Simulation summary

Ti6Ge3As2 in Ibam | DFT (r2SCAN) | resistivity at 300 K of a square wire 8 nm wide in r2SCAN, with any correction for spin-orbit coupling: 118.8 μΩ cm | Drude lifetime of the electrons at 300 K in r2SCAN, with any correction for spin-orbit coupling: 8.3 fs | phonon-limited resistivity at 77 K by Ziman's formula in r2SCAN, with any correction for spin-orbit coupling: 23.67 μΩ cm | plasma energy in r2SCAN, with any correction for spin-orbit coupling: 1.93 eV | rise of the phonon-limited resistivity with temperature at 300 K in r2SCAN, with any correction for spin-orbit coupling: 0.368 % per K | ratio of the highest to the lowest resistivity by direction in r2SCAN, with any correction for spin-orbit coupling: 3.04
Ti2Mo2C3 in C2/m | DFT (r2SCAN) | resistivity at 300 K of a square wire 8 nm wide in r2SCAN, with any correction for spin-orbit coupling: 31.8 μΩ cm | Drude lifetime of the electrons at 300 K in r2SCAN, with any correction for spin-orbit coupling: 13.9 fs | phonon-limited resistivity at 77 K by Ziman's formula in r2SCAN, with any correction for spin-orbit coupling: 1.79 μΩ cm | plasma energy in r2SCAN, with any correction for spin-orbit coupling: 4.04 eV | rise of the phonon-limited resistivity with temperature at 300 K in r2SCAN, with any correction for spin-orbit coupling: 0.448 % per K | ratio of the highest to the lowest resistivity by direction in r2SCAN, with any correction for spin-orbit coupling: 1.92